Computed values

CH6F6N3As (space group R-3m); r²SCAN+D3(BJ); mean atomic volume: 9 Å3/atom
MoCo4Al5 (space group P4/mmm), -1% isotropic strain within the (100) plane; PBEsol; mean atomic volume: 12 Å3/atom
Tb3ZrAs4 (space group Cmmm); PBEsol; mean atomic volume: 22 Å3/atom
LiFeI4 (space group P2/m), NSP calculation; rev-vdW-DF2; mean atomic volume: 29 Å3/atom